Calculated properties

When FrOH·H2O (space group Cmc21, orthorhombic) is calculated with r2SCAN, the heat of formation is -1.26 eV atom⁻¹.
We ran r2SCAN+rVV10 on K2PaBr6 (space group P21/c, monoclinic) and found that its heat of formation is -1.87 eV atom⁻¹.
We ran r2SCAN on Pd3Cu4Au2 (space group C2/m, monoclinic) and found that its heat of formation is -0.12 eV atom⁻¹.
When Ti2AgZn3 (space group P4/mmm, tetragonal) is calculated with r2SCAN, the heat of formation is -0.19 eV atom⁻¹.
We ran r2SCAN on Ca2Ga2Si (space group C2/m, monoclinic) and found that its heat of formation is -0.55 eV atom⁻¹.
We ran r2SCAN on Ta3Si2 (space group P4/mbm, tetragonal) and found that its heat of formation is -0.61 eV atom⁻¹.
We ran r2SCAN on Y3MgRhIr2In2 (space group Amm2, orthorhombic) and found that its heat of formation is -0.78 eV atom⁻¹.
We ran r2SCAN+rVV10 on Ba12Pd5Au (space group C2/m, monoclinic) and found that its heat of formation is -0.43 eV atom⁻¹.
We ran r2SCAN+U on Ba2MoF7 (space group P1) and found that its heat of formation is -3.61 eV atom⁻¹.
We ran r2SCAN on Ag3PtCl2F6 (space group C2/m, monoclinic) and found that its heat of formation is -1.24 eV atom⁻¹.
When BaAuGa2 (space group R-3m) is calculated with r2SCAN, the heat of formation is -0.55 eV atom⁻¹.
When Ag2Se2O7 (space group P-1, triclinic) is calculated with r2SCAN, the heat of formation is -0.52 eV atom⁻¹.